[PBEsol] Ag2SiSn (Pmn2_1): DOS near EF (about ±0.2 eV) = 0.369 states/eV per atom
[r2SCAN] ScBiMn2O6 (R3): net spin moment = 0.80 Bohr magnetons per atom
[LAK] MnO4W (Cmmm) (remark: doubtful: it includes the strain energy of another functional's geometry): formation enthalpy = -2.30 eV/atom; vs experimental value: MnO4W (P2/c): formation enthalpy = -2.2804 eV/atom (298 K, derived using literature thermochemical data, hydrogen reduction equilibrium)
[PBEsol] As2I2NbP (Imm2): calculated density = 5.521 g/cc, mean NN distance = 2.539 Å, lattice parameter a = 7.333 Å, b lattice parameter = 8.147 Å, lattice parameter c = 10.62 Å, average P-site bond length (3 nearest neighbors) = 2.362 Å
[PBEsol] AsCCsLuSc (P4_2mc): volume per atom = 30.3 Å^3/atom
[r2SCAN] Pd2Ni3 (Immm), spins ferromagnetic: net spin moment = 0.60 Bohr magnetons per atom
[PBEsol] MgZnO2 (R3m): c33 = 223.6 GPa, c44 = 36.23 GPa
[MACE-MPA-0 (machine-learned potential)] BiSe4V (Cmmm): volume per atom = 26.9 Å^3/atom
[PBEsol] Sc3Al2N5 (R-3m), +4.5% shear strain between [1-100] and [0001] (remark: doubtful: the gap is so narrow that the bands may be inverted): electron effective mass = 0.33 m_e
[PBEsol] CoPd4PtSi3 (Pm): shortest bond length from Pt to its first coordination sphere = 2.539 Å, longest Pt–neighbour distance in the first coordination sphere = 2.832 Å
[PW91] CrTiCO (Cm), on the lattice of CrTiCN: net spin moment = 0.00 Bohr magnetons per atom
[GLLB-SC] O8SiSn3 (P2/m), at 10 GPa: electron effective mass = 0.31 m_e